Relaxed structures from a DFT study of SiHI2 adsorbed on Ni/Si-terminated NiSi(111) precovered with 1.3 iPr-amd per nm²

They can include metastable forms and reference structures, such as a clean host or a free molecule. Learned potentials proposed many of the starting structures, and made any amorphous part.

A slab (C16H35I2N4Ni56Si65), relaxed in rev-vdW-DF2 with the first 68 atoms held:
178
Lattice="12.7812 0 0 -2.3901 12.0786 0 0 0 27.5" pbc="T T F"
Si 12.391 1.375 6
Si 5.402 4.395 6
Si 11.195 7.415 6
Si 4.207 10.434 6
Ni 7.761 0.351 6.214
Ni 0.773 3.371 6.214
Ni 6.566 6.391 6.214
Ni -0.422 9.41 6.214
Si 2.795 2.331 6.349
Si 8.588 5.351 6.349
Si 1.6 8.37 6.349
Si 7.393 11.39 6.349
Si 8.068 2.721 6.425
Si 1.08 5.741 6.425
Si 6.873 8.76 6.425
Si -0.115 11.78 6.425
Ni 10.09 1.681 6.56
Ni 3.102 4.701 6.56
Ni 8.895 7.721 6.56
Ni 1.907 10.74 6.56
Si 5.46 0.657 6.774
Si 11.253 3.677 6.774
Si 4.265 6.697 6.774
Si 10.058 9.716 6.774
Ni 4.741 2.824 7.511
Ni 10.534 5.844 7.511
Ni 3.546 8.863 7.511
Ni 9.339 11.883 7.511
Ni 1.213 1.257 7.78
Ni 7.007 4.277 7.78
Ni 0.018 7.296 7.78
Ni 5.811 10.316 7.78
Si 7.483 0.404 8.517
Si 0.494 3.424 8.517
Si 6.288 6.443 8.517
Si -0.701 9.463 8.517
Ni 8.646 2.4 8.731
Ni 1.658 5.42 8.731
Ni 7.451 8.439 8.731
Ni 0.463 11.459 8.731
Si 10.668 1.36 8.866
Si 3.16 1.75 8.942
Si 3.68 4.379 8.866
Si 8.953 4.77 8.942
Si 9.473 7.399 8.866
Si 1.965 7.789 8.942
Si 2.485 10.419 8.866
Si 7.758 10.809 8.942
Ni 5.182 0.71 9.077
Ni 10.975 3.73 9.077
Ni 3.987 6.749 9.077
Ni 9.78 9.769 9.077
Si 6.345 2.706 9.291
Si -0.643 5.725 9.291
Si 5.15 8.745 9.291
Si -1.838 11.765 9.291
Ni -0.167 1.853 10.028
Ni 5.627 4.873 10.028
Ni -1.362 7.892 10.028
Ni 4.432 10.912 10.028
Ni 9.087 0.286 10.296
Ni 2.099 3.305 10.296
Ni 7.892 6.325 10.296
Ni 0.903 9.345 10.296
Si 8.368 2.453 11.033
Si 1.38 5.472 11.033
Si 7.173 8.492 11.033
Si 0.185 11.512 11.033
Ni 9.553 4.431 11.23
Ni 2.54 7.464 11.219
Ni 3.711 1.458 11.256
Ni 8.313 10.5 11.262
Si 5.747 0.392 11.405
Si 11.043 0.776 11.422
Si 11.599 3.412 11.418
Si 4.562 6.408 11.397
Si 10.306 9.399 11.395
Si 2.827 9.848 11.449
Si 4.031 3.814 11.471
Si 9.837 6.783 11.489
Ni 4.831 8.768 11.521
Ni 6.056 2.756 11.598
Ni -0.911 5.758 11.566
Ni -2.11 11.799 11.597
Si 0.258 7.758 11.747
Si 7.256 4.739 11.782
Si 1.412 1.759 11.871
Si 6.006 10.771 11.865
Ni 6.518 6.917 12.518
Ni -0.525 9.934 12.489
Ni 7.684 0.892 12.597
Ni 9.935 2.297 12.805
Ni 0.676 4.013 12.753
Ni 2.966 5.407 12.833
Ni 8.72 8.316 12.839
Ni 1.744 11.412 12.804
Si 3.437 1.425 13.637
Si 9.246 4.376 13.593
Si 2.196 7.439 13.623
Si 8.011 10.413 13.63
Ni 11.498 0.428 13.656
Ni 4.48 3.513 13.723
Ni 10.375 6.443 13.734
Ni 3.303 9.527 13.664
Si 5.248 8.402 13.813
Si 11.84 2.8 13.922
Ni -0.148 7.718 13.898
Si -1.876 11.195 13.932
Si 6.401 2.347 13.966
Ni 6.868 4.617 13.976
Si 4.95 5.876 13.957
Si 10.642 8.801 14.002
Si 3.684 11.896 13.979
Ni 1.095 1.713 14.161
Si -0.382 5.44 14.229
Si 1.067 9.628 14.183
Ni 5.7 10.726 14.164
Si 9.291 0.614 14.265
Si 2.286 3.791 14.349
Si 8.124 6.522 14.262
H 9.307 2.86 15.682
Si 1.501 0.058 15.815
H 1.131 1.634 15.858
N 9.022 0.881 16.034
H -1.216 7.024 15.989
H 4.107 3.918 16.093
N 2.093 4.29 16.111
N -0.018 5.385 16.09
H 5.028 8.931 16.138
N 5.842 10.798 16.178
H 7.465 8.657 16.293
H 3.747 6.37 16.383
C 9.279 2.235 16.591
C 0.989 4.782 16.73
H 11.386 1.72 16.783
H 10.035 5.348 16.794
C -0.853 6.41 16.832
C 6.282 11.875 16.791
H 7.158 2.587 16.927
C 3.399 4.269 16.869
C 5.566 9.528 16.894
I 1.414 11.848 16.889
H 11.011 3.421 17.11
H 0.891 7.672 17.144
C 3.83 5.688 17.244
C 6.852 8.755 17.203
C 10.656 2.393 17.252
C 8.12 2.788 17.425
H 8.226 3.881 17.506
C 10.647 5.923 17.504
H 4.884 5.673 17.563
H 6.602 7.741 17.554
C -0.028 7.382 17.677
I 10.385 11.311 17.74
H 10.063 6.813 17.788
H -0.622 8.299 17.821
H 2.975 2.37 17.884
H 3.768 10.298 17.864
C 3.548 3.292 18.04
H 7.471 9.242 17.971
H 4.608 3.002 18.11
H 3.233 6.104 18.07
C 4.588 9.595 18.075
C 0.863 4.557 18.218
H 4.138 8.598 18.204
H 10.652 2.191 18.334
C 6.433 11.953 18.29
H 8.088 2.378 18.444
H 0.991 3.481 18.403
H 10.8 5.323 18.414
H 9.532 0.651 18.577
H -0.123 4.845 18.578
H 0.239 7.003 18.673
H 6.804 11.004 18.684
H 7.855 0.086 18.766
H 1.618 5.09 18.806
H 3.262 3.73 19.005
H 5.052 9.87 19.031

A slab (C16H35I2N4Ni56Si65), relaxed in rev-vdW-DF2 with the first 68 atoms held:
178
Lattice="12.7812 0 0 -2.3901 12.0786 0 0 0 27.5" pbc="T T F"
Si 12.391 1.375 6
Si 5.402 4.395 6
Si 11.195 7.415 6
Si 4.207 10.434 6
Ni 7.761 0.351 6.214
Ni 0.773 3.371 6.214
Ni 6.566 6.391 6.214
Ni -0.422 9.41 6.214
Si 2.795 2.331 6.349
Si 8.588 5.351 6.349
Si 1.6 8.37 6.349
Si 7.393 11.39 6.349
Si 8.068 2.721 6.425
Si 1.08 5.741 6.425
Si 6.873 8.76 6.425
Si -0.115 11.78 6.425
Ni 10.09 1.681 6.56
Ni 3.102 4.701 6.56
Ni 8.895 7.721 6.56
Ni 1.907 10.74 6.56
Si 5.46 0.657 6.774
Si 11.253 3.677 6.774
Si 4.265 6.697 6.774
Si 10.058 9.716 6.774
Ni 4.741 2.824 7.511
Ni 10.534 5.844 7.511
Ni 3.546 8.863 7.511
Ni 9.339 11.883 7.511
Ni 1.213 1.257 7.78
Ni 7.007 4.277 7.78
Ni 0.018 7.296 7.78
Ni 5.811 10.316 7.78
Si 7.483 0.404 8.517
Si 0.494 3.424 8.517
Si 6.288 6.443 8.517
Si -0.701 9.463 8.517
Ni 8.646 2.4 8.731
Ni 1.658 5.42 8.731
Ni 7.451 8.439 8.731
Ni 0.463 11.459 8.731
Si 10.668 1.36 8.866
Si 3.16 1.75 8.942
Si 3.68 4.379 8.866
Si 8.953 4.77 8.942
Si 9.473 7.399 8.866
Si 1.965 7.789 8.942
Si 2.485 10.419 8.866
Si 7.758 10.809 8.942
Ni 5.182 0.71 9.077
Ni 10.975 3.73 9.077
Ni 3.987 6.749 9.077
Ni 9.78 9.769 9.077
Si 6.345 2.706 9.291
Si -0.643 5.725 9.291
Si 5.15 8.745 9.291
Si -1.838 11.765 9.291
Ni -0.167 1.853 10.028
Ni 5.627 4.873 10.028
Ni -1.362 7.892 10.028
Ni 4.432 10.912 10.028
Ni 9.087 0.286 10.296
Ni 2.099 3.305 10.296
Ni 7.892 6.325 10.296
Ni 0.903 9.345 10.296
Si 8.368 2.453 11.033
Si 1.38 5.472 11.033
Si 7.173 8.492 11.033
Si 0.185 11.512 11.033
Ni 9.518 4.457 11.236
Ni 2.532 7.487 11.249
Ni 8.333 10.474 11.212
Ni 3.695 1.446 11.28
Si 5.723 0.366 11.41
Si 11.546 3.397 11.4
Si 4.027 3.821 11.434
Si 4.575 6.436 11.398
Si 10.36 9.422 11.423
Si 11.016 0.773 11.476
Ni 6.024 2.727 11.535
Si 9.828 6.83 11.472
Si 2.833 9.854 11.462
Ni -0.935 5.767 11.597
Ni 4.859 8.794 11.571
Ni -2.139 11.787 11.554
Si 7.219 4.726 11.847
Si 0.236 7.766 11.77
Si 6.052 10.78 11.778
Si 1.4 1.726 11.908
Ni 7.691 0.871 12.505
Ni 0.693 3.93 12.61
Ni 6.519 6.94 12.577
Ni -0.499 9.98 12.594
Ni 9.918 2.335 12.842
Ni 2.971 5.391 12.81
Ni 8.745 8.403 12.849
Ni 1.753 11.422 12.852
Si 9.275 4.447 13.594
Si 2.173 7.429 13.616
Si 8.032 10.473 13.592
Ni 11.504 0.492 13.699
Si 3.413 1.414 13.677
Ni 4.516 3.488 13.659
Ni 10.298 6.537 13.718
Ni 3.322 9.508 13.664
Si 6.403 2.302 13.831
Si 11.855 2.865 13.947
Si 4.963 5.83 13.938
Si 5.243 8.386 13.915
Si -1.689 11.51 13.903
Si -0.559 5.405 13.978
Ni -0.165 7.677 13.955
Si 10.685 8.91 14.01
Ni 5.66 10.67 13.96
Si 3.72 11.878 14.011
Ni 6.959 4.637 14.127
Ni 1.116 1.775 14.242
Si 1.115 9.626 14.248
Si 9.258 0.523 14.261
Si 2.334 3.739 14.276
Si 8.079 6.68 14.262
H 3.106 5.885 15.658
H 7.618 8.87 15.692
H 7.753 2.596 15.807
N 1.991 4.213 15.985
N 7.707 6.866 16.028
N 7.41 4.589 16.102
N 1.01 2.136 16.246
H 11.268 1.013 16.41
Si 1.003 10.483 16.442
H 0.767 0.129 16.536
H 0.514 11.892 16.472
C 2.673 5.41 16.554
H 0.851 6.618 16.626
C 7.634 8.237 16.597
C 1.279 3.326 16.743
C 7.681 3.255 16.695
H 9.838 3.561 16.762
C 7.638 5.71 16.753
H 5.458 8.162 16.766
H 9.783 8.353 16.836
H 5.617 2.601 16.905
H 4.571 4.417 16.867
C 0.539 1.032 17.129
H 2.34 7.449 17.112
C 1.794 6.494 17.177
C 6.325 8.547 17.324
C 11.814 0.999 17.367
H 9.258 2.022 17.438
C 9.044 3.098 17.372
C 3.858 5.025 17.438
C 8.876 8.66 17.373
H 6.212 9.64 17.384
C 6.526 2.684 17.519
H 8.896 9.758 17.458
I 3.213 10.68 17.596
H 4.376 5.939 17.771
H 11.55 0.066 17.892
H 6.791 1.669 17.85
H 0.149 4.728 17.855
H 11.461 1.841 17.978
C 0.731 3.819 18.059
I -0.427 9.221 18.059
C 7.871 5.766 18.24
H 1.572 6.329 18.24
H 2.407 1.111 18.268
H 3.554 4.461 18.334
C 1.34 0.899 18.434
H 6.289 3.285 18.41
H 9.093 3.508 18.39
H 8.949 5.849 18.449
H 6.282 8.157 18.351
H 8.917 8.248 18.392
H 0.062 3.094 18.517
H 7.481 4.879 18.742
H 7.385 6.644 18.674
H 1.518 4.079 18.779
H -1.133 11.943 18.794
H 0.981 1.55 19.241

A slab (C16H35I2N4Ni56Si65), relaxed in rev-vdW-DF2 with the first 68 atoms held:
178
Lattice="12.7812 0 0 -2.3901 12.0786 0 0 0 27.5" pbc="T T F"
Si 12.391 1.375 6
Si 5.402 4.395 6
Si 11.195 7.415 6
Si 4.207 10.434 6
Ni 7.761 0.351 6.214
Ni 0.773 3.371 6.214
Ni 6.566 6.391 6.214
Ni -0.422 9.41 6.214
Si 2.795 2.331 6.349
Si 8.588 5.351 6.349
Si 1.6 8.37 6.349
Si 7.393 11.39 6.349
Si 8.068 2.721 6.425
Si 1.08 5.741 6.425
Si 6.873 8.76 6.425
Si -0.115 11.78 6.425
Ni 10.09 1.681 6.56
Ni 3.102 4.701 6.56
Ni 8.895 7.721 6.56
Ni 1.907 10.74 6.56
Si 5.46 0.657 6.774
Si 11.253 3.677 6.774
Si 4.265 6.697 6.774
Si 10.058 9.716 6.774
Ni 4.741 2.824 7.511
Ni 10.534 5.844 7.511
Ni 3.546 8.863 7.511
Ni 9.339 11.883 7.511
Ni 1.213 1.257 7.78
Ni 7.007 4.277 7.78
Ni 0.018 7.296 7.78
Ni 5.811 10.316 7.78
Si 7.483 0.404 8.517
Si 0.494 3.424 8.517
Si 6.288 6.443 8.517
Si -0.701 9.463 8.517
Ni 8.646 2.4 8.731
Ni 1.658 5.42 8.731
Ni 7.451 8.439 8.731
Ni 0.463 11.459 8.731
Si 10.668 1.36 8.866
Si 3.16 1.75 8.942
Si 3.68 4.379 8.866
Si 8.953 4.77 8.942
Si 9.473 7.399 8.866
Si 1.965 7.789 8.942
Si 2.485 10.419 8.866
Si 7.758 10.809 8.942
Ni 5.182 0.71 9.077
Ni 10.975 3.73 9.077
Ni 3.987 6.749 9.077
Ni 9.78 9.769 9.077
Si 6.345 2.706 9.291
Si -0.643 5.725 9.291
Si 5.15 8.745 9.291
Si -1.838 11.765 9.291
Ni -0.167 1.853 10.028
Ni 5.627 4.873 10.028
Ni -1.362 7.892 10.028
Ni 4.432 10.912 10.028
Ni 9.087 0.286 10.296
Ni 2.099 3.305 10.296
Ni 7.892 6.325 10.296
Ni 0.903 9.345 10.296
Si 8.368 2.453 11.033
Si 1.38 5.472 11.033
Si 7.173 8.492 11.033
Si 0.185 11.512 11.033
Ni 9.518 4.457 11.235
Ni 2.532 7.487 11.249
Ni 8.334 10.474 11.212
Ni 3.695 1.446 11.279
Si 5.723 0.366 11.41
Si 11.546 3.397 11.4
Si 4.027 3.821 11.434
Si 4.575 6.436 11.398
Si 10.36 9.422 11.423
Si 11.016 0.773 11.476
Ni 6.024 2.727 11.535
Si 9.828 6.829 11.471
Si 2.833 9.854 11.462
Ni -0.935 5.767 11.597
Ni 4.859 8.794 11.571
Ni -2.139 11.787 11.554
Si 7.22 4.726 11.847
Si 0.235 7.767 11.771
Si 6.052 10.78 11.778
Si 1.4 1.726 11.907
Ni 7.691 0.871 12.505
Ni 0.693 3.93 12.61
Ni 6.519 6.94 12.577
Ni -0.499 9.98 12.595
Ni 9.918 2.335 12.842
Ni 2.971 5.392 12.811
Ni 8.745 8.403 12.849
Ni 1.753 11.422 12.852
Si 9.275 4.447 13.592
Si 2.174 7.431 13.616
Si 8.033 10.473 13.592
Ni 11.504 0.492 13.699
Si 3.414 1.414 13.676
Ni 4.517 3.489 13.658
Ni 10.299 6.537 13.717
Ni 3.322 9.51 13.664
Si 6.403 2.302 13.83
Si 11.855 2.866 13.948
Si 4.963 5.831 13.939
Si 5.243 8.387 13.916
Si -1.689 11.512 13.904
Si -0.557 5.406 13.979
Ni -0.165 7.679 13.957
Si 10.684 8.91 14.009
Ni 5.66 10.67 13.961
Si 3.721 11.877 14.01
Ni 6.958 4.637 14.127
Ni 1.116 1.775 14.241
Si 9.259 0.523 14.261
Si 2.334 3.739 14.275
Si 8.08 6.679 14.26
Si 1.116 9.628 14.25
H 3.112 5.883 15.657
H 7.608 8.868 15.693
H 7.743 2.592 15.805
N 1.992 4.213 15.983
N 7.71 6.863 16.026
N 7.412 4.586 16.101
N 1.011 2.136 16.245
H 11.27 1.021 16.408
Si 1.004 10.48 16.446
H 0.772 0.13 16.537
H 0.523 11.891 16.479
C 2.679 5.408 16.552
H 0.859 6.62 16.63
C 7.633 8.234 16.597
C 1.281 3.326 16.742
C 7.681 3.252 16.693
H 9.839 3.552 16.743
C 7.646 5.707 16.751
H 5.46 8.154 16.77
H 9.784 8.357 16.828
H 5.617 2.604 16.917
H 4.574 4.412 16.86
C 0.54 1.033 17.128
H 2.351 7.448 17.112
C 1.804 6.494 17.179
C 6.327 8.533 17.331
C 11.815 0.994 17.364
H 9.261 2.013 17.42
C 9.049 3.09 17.358
C 3.862 5.017 17.434
C 8.877 8.663 17.367
H 6.214 9.625 17.406
H 8.894 9.762 17.447
C 6.53 2.687 17.526
I 3.221 10.671 17.589
H 4.382 5.929 17.771
H 11.552 0.054 17.875
H 6.794 1.672 17.859
H 0.161 4.736 17.851
H 11.461 1.826 17.988
C 0.732 3.82 18.056
I -0.418 9.223 18.074
C 7.896 5.763 18.235
H 1.584 6.33 18.242
H 2.406 1.116 18.272
H 3.558 4.45 18.328
C 1.338 0.904 18.436
H 6.299 3.291 18.416
H 9.108 3.497 18.377
H 8.976 5.847 18.43
H 6.287 8.129 18.354
H 8.923 8.256 18.387
H 0.052 3.102 18.508
H 7.513 4.874 18.741
H 7.415 6.64 18.676
H 1.517 4.071 18.782
H -1.136 11.95 18.799
H 0.976 1.557 19.239

A slab (C16H35I2N4Ni56Si65), relaxed in rev-vdW-DF2 with the first 68 atoms held:
178
Lattice="12.7812 0 0 -2.3901 12.0786 0 0 0 27.5" pbc="T T F"
Si 12.391 1.375 6
Si 5.402 4.395 6
Si 11.195 7.415 6
Si 4.207 10.434 6
Ni 7.761 0.351 6.214
Ni 0.773 3.371 6.214
Ni 6.566 6.391 6.214
Ni -0.422 9.41 6.214
Si 2.795 2.331 6.349
Si 8.588 5.351 6.349
Si 1.6 8.37 6.349
Si 7.393 11.39 6.349
Si 8.068 2.721 6.425
Si 1.08 5.741 6.425
Si 6.873 8.76 6.425
Si -0.115 11.78 6.425
Ni 10.09 1.681 6.56
Ni 3.102 4.701 6.56
Ni 8.895 7.721 6.56
Ni 1.907 10.74 6.56
Si 5.46 0.657 6.774
Si 11.253 3.677 6.774
Si 4.265 6.697 6.774
Si 10.058 9.716 6.774
Ni 4.741 2.824 7.511
Ni 10.534 5.844 7.511
Ni 3.546 8.863 7.511
Ni 9.339 11.883 7.511
Ni 1.213 1.257 7.78
Ni 7.007 4.277 7.78
Ni 0.018 7.296 7.78
Ni 5.811 10.316 7.78
Si 7.483 0.404 8.517
Si 0.494 3.424 8.517
Si 6.288 6.443 8.517
Si -0.701 9.463 8.517
Ni 8.646 2.4 8.731
Ni 1.658 5.42 8.731
Ni 7.451 8.439 8.731
Ni 0.463 11.459 8.731
Si 10.668 1.36 8.866
Si 3.16 1.75 8.942
Si 3.68 4.379 8.866
Si 8.953 4.77 8.942
Si 9.473 7.399 8.866
Si 1.965 7.789 8.942
Si 2.485 10.419 8.866
Si 7.758 10.809 8.942
Ni 5.182 0.71 9.077
Ni 10.975 3.73 9.077
Ni 3.987 6.749 9.077
Ni 9.78 9.769 9.077
Si 6.345 2.706 9.291
Si -0.643 5.725 9.291
Si 5.15 8.745 9.291
Si -1.838 11.765 9.291
Ni -0.167 1.853 10.028
Ni 5.627 4.873 10.028
Ni -1.362 7.892 10.028
Ni 4.432 10.912 10.028
Ni 9.087 0.286 10.296
Ni 2.099 3.305 10.296
Ni 7.892 6.325 10.296
Ni 0.903 9.345 10.296
Si 8.368 2.453 11.033
Si 1.38 5.472 11.033
Si 7.173 8.492 11.033
Si 0.185 11.512 11.033
Ni 3.733 1.424 11.205
Ni 9.539 4.469 11.246
Ni 2.53 7.462 11.246
Ni 8.297 10.512 11.303
Si 5.757 0.387 11.37
Si 11.022 0.798 11.424
Si 11.549 3.399 11.4
Si 4.54 6.404 11.395
Si 10.317 9.431 11.416
Si 2.834 9.837 11.441
Si 4.026 3.81 11.486
Si 9.833 6.832 11.479
Ni 4.833 8.759 11.517
Ni 6.061 2.746 11.611
Ni -0.931 5.766 11.6
Ni -2.132 11.807 11.573
Si 7.26 4.719 11.711
Si 1.442 1.735 11.793
Si 0.245 7.765 11.793
Si 5.995 10.775 11.875
Ni -0.51 9.946 12.543
Ni 7.686 0.889 12.597
Ni 0.7 3.919 12.572
Ni 6.439 6.93 12.612
Ni 9.948 2.333 12.828
Ni 1.716 11.352 12.817
Ni 3.033 5.404 12.933
Ni 8.707 8.355 12.857
Ni 11.476 0.414 13.633
Si 3.436 1.351 13.57
Si 9.187 4.362 13.64
Ni 4.507 3.458 13.706
Ni 10.234 6.455 13.726
Si 2.209 7.399 13.655
Ni 3.296 9.494 13.654
Si 7.965 10.417 13.686
Ni 6.868 4.478 13.846
Si 5.341 8.558 13.791
Si -1.811 11.339 13.926
Si 3.651 11.893 13.855
Ni 1.048 1.588 14.047
Si 6.371 2.272 14.02
Si 11.884 2.806 13.957
Si -0.59 5.349 13.986
Ni -0.164 7.614 13.979
Si 10.689 8.831 13.965
Si 5.042 5.801 14.148
Si 2.314 3.56 14.177
Si 7.97 6.535 14.241
Si 1.068 9.542 14.245
Ni 5.643 10.807 14.184
Si 9.318 0.638 14.284
H 9.255 7.99 15.782
N 8.981 0.987 16.021
H 3.574 4.99 15.951
N 5.31 6.073 16.003
N 7.509 6.96 15.968
H 3.807 9.72 16.006
H 10.819 1.883 16.133
N 5.101 11.3 16.088
Si 1.707 1.642 16.167
H 8.856 3.622 16.357
H 2.418 11.884 16.373
H 7.442 9.592 16.506
C 7.956 0.325 16.638
H 3.152 1.757 16.567
C 6.399 6.548 16.63
C 8.604 7.751 16.639
H 3.042 7.312 16.69
C 9.955 1.789 16.818
C 4.168 5.455 16.758
C 4.061 10.477 16.771
C 9.519 3.225 17.142
H 9.824 6.017 17.096
C 2.73 11.146 17.13
H 5.327 3.666 17.155
H 10.416 3.86 17.193
C 8.178 9.119 17.175
H 9.071 9.764 17.2
H 1.951 10.368 17.153
I -1.123 11.454 17.349
C 3.226 6.482 17.389
H 6.352 1.387 17.522
H 2.263 5.992 17.593
C 9.51 6.954 17.576
H 5.434 9.013 17.582
H 10.842 0.018 17.704
C 4.565 4.282 17.659
C 7.315 0.962 17.846
I 0.692 3.398 17.751
H 3.677 3.657 17.822
H 10.418 7.549 17.761
C 4.669 9.71 17.945
C 10.467 1 18.025
H 9.003 3.317 18.11
C 6.443 6.565 18.135
H 2.724 11.638 18.112
H 7.913 1.777 18.246
H 7.767 9.103 18.195
H 3.595 6.897 18.337
H 11.303 1.542 18.488
H 6.938 5.646 18.486
H 9.056 6.722 18.549
H 7.024 7.411 18.504
H 3.882 9.134 18.452
H 7.111 0.246 18.649
H 4.938 4.58 18.646
H 5.45 6.617 18.579
H 5.139 10.369 18.69
H 9.697 0.849 18.794
